DFT results

## CsSbF4 [C2, monoclinic], (100) face, film thickness 15.1 Å
r²SCAN+D3(BJ)-ATM results
ionization potential: 7.03 eV

## Cu3VSe2S2 [Cmm2]
SCAN results
calculated energy band gap: 1.07 eV

## K3VO8 [I-42m]
DD-PBE0 results
remark: doubtful
calculated widest band gap in the vicinity of the Fermi level: 5.078 eV

## BaMgAu [P-62m]
mBEEF results
remark: doubtful: it includes the strain energy of another functional's geometry
formation energy per atom: -0.62 eV/atom